Calculations on Ni₄SiGe₃ (#6) ((001) biaxial strain, ε = +1%) with MACE-MPA-0 (machine-learned potential) yield an E(ε) − E(0) of 1.575 meV per atom and an average in-plane stress (tensile positive) of 1.885 GPa.

With PET-OMAD-S (machine-learned potential), we obtain for Zr₃NbC₄ (#166) ((0001) biaxial strain, ε = +1%) an E(ε) − E(0) of 3.228 meV per atom and an average in-plane stress (tensile positive) of 4.194 GPa.